Calculated properties

With rev-vdW-DF2//r²SCAN+rVV10, we obtain for the reaction Co(C5H5)* + H2 → CoH(C5H5)* + H* (with that H on an atom that held the fragment) on amorphous Si3N4 with 4.3 NH2 and 4.3 NH per nm², carrying the product of N-H* + CoCp2 → N-Co(C5H5)* + CpH (cell footprint 1.16 nm²) (remark: not checked against measurements; its edge-sharing tetrahedra may be unusually reactive; one patch of a glass that a learned potential made; the precursor's own reaction is doubtful; the reference surface relaxed to a lower form; the slab has a lower form) a saddle-point energy relative to the isolated reactants of 0.49 eV and a reaction energy from the separated reactants to the adsorbed products, with the surface annealed of -0.51 eV. With optB88-vdW//r²SCAN+rVV10, we obtain for the reaction Ru(tmm)(CO)3 → Ru(tmm)(CO)2* + CO* (Ru(tmm)(CO)3 = tricarbonyl(trimethylenemethane)ruthenium) at a full inhibitor layer of dichlorodimethylsilane (bound by SiMe2Cl2 → SiC2H6Cl* + Cl*; 1.7 per nm²), less one molecule per cell, on clean TiN(100) (cell footprint 1.78 nm²) (remark: not checked against measurements; from a constrained structure, not a true saddle) a saddle-point energy relative to the isolated reactants of -0.17 eV and a change in transition-state energy on inhibition, inhibited minus uninhibited, most favourable site on each surface of 0.40 eV. Calculations on the reaction Co(C5H5)* + H2 → CoH* + CpH on a-Al2O3 at 7.2 OH nm⁻² with surface-bound O-Co(C5H5)* from the CoCp2 + O-H* ligand-exchange step with cyclopentadiene elimination (cell footprint 1.11 nm²) with rev-vdW-DF2//r²SCAN+rVV10 (remark: not checked against measurements; a spin crossing wasn't calculated; its electronic state is in doubt; one patch of a glass that a learned potential made; the precursor's own reaction is doubtful; the reference surface isn't in its lowest form; the reference surface relaxed to a lower form; the slab has a lower form; the surface rearranged as it relaxed) yield a saddle-point energy relative to the isolated reactants of 0.09 eV. With r²SCAN+rVV10, we obtain for the reaction [C8H17S]* + HfCl4 → Cl* + [C8H17S]HfCl3* at a full inhibitor layer of 1-octanethiol (bound by OctSH → C8H17S* + ½ H2; 6.1 per nm²), less one molecule per cell, on clean tungsten (110) surface (cell footprint 1.48 nm²) a QTAIM charge of the reacting W atom at the transition state of 0.17 e, a QTAIM charge of the reacting S atom at the transition state of -0.66 e, a QTAIM charge of the reacting Hf atom at the transition state of 2.08 e and a QTAIM charge of the reacting Cl atom at the transition state of -0.66 e. With transition-state theory on HSE06-D3(BJ)//r²SCAN+rVV10, we obtain for the reaction Si-H* + MoOCl4 → Si-MoOCl3* + HCl on NH2/H-terminated Si(100)-(2×1) (one of each per dimer, all NH2 on the same side of the dimer row) (1.18 nm² surface unit cell, gas-phase pressure of 10 Pa) (remark: r2SCAN+rVV10 missed its lab check on sticking probabilities; an electron probably moves on adsorption; with estimated vibrations) a log k (base 10, k in s⁻¹) for the surface reaction from the adsorbed state at 250 °C of 2.3. With HSE06-D3(BJ)//r²SCAN+rVV10, we obtain for the reaction O-H* + Hf(NMe2)4 → O-Hf(NMe2)3* + HNMe2 (Hf(NMe2)4 = tetrakis(dimethylamido)hafnium) at a full inhibitor layer of aniline (bound by aniline → C6H6N* + H*; 1.4 per nm²) on a-SiO2 in the dried state (surface concentration of free OH: 1.4/nm²) with Si sites that are strained and exposed (cell footprint 1.45 nm²) (remark: not checked against measurements; one patch of a glass that a learned potential made; the slab has a lower form) a ΔE, separated reactants → adsorbed products of -1.73 eV and a reaction energy from the separated reactants to the separated products of -1.65 eV. With transition-state theory on r²SCAN+rVV10, we obtain for the reaction O-H* + HfCl4 → O-HfCl3* + HCl at a full inhibitor layer of methanethiol (bound by MeSH + OH* → CH3S* + H2O; 3.3 per nm²), less one molecule per cell, on amorphous HfO2 with 6.7 OH per 100 Å² of surface (1.19 nm² surface unit cell, gas-phase pressure of 10 Pa) (remark: not checked against measurements; from a constrained structure, not a true saddle; one patch of a glass that a learned potential made; with estimated vibrations) a log10(ν / s⁻¹) of the reaction out of the adsorbed state at 250 °C of 12.7, a log k (base 10, k in s⁻¹) for the surface reaction from the adsorbed state at 250 °C of 3.4 and a log10 of the fraction of impinging molecules that react at 250 °C of -0.1. Calculations on the reaction [C6H5N]H* + CoCp(CO)2 → [C6H5N]Co(CO)2* + CpH (CoCp(CO)2 = dicarbonyl(cyclopentadienyl)cobalt) at a full inhibitor layer of aniline (bound by aniline → C6H6N* + ½ H2; 2.0 per nm²) on clean cobalt (0001) surface (1.47 nm² surface unit cell, gas-phase pressure of 10 Pa) with transition-state theory on rev-vdW-DF2//r²SCAN+rVV10 (remark: not checked against measurements; with estimated vibrations) yield a log k (base 10, k in s⁻¹) for the surface reaction from the adsorbed state at 250 °C of -2.4.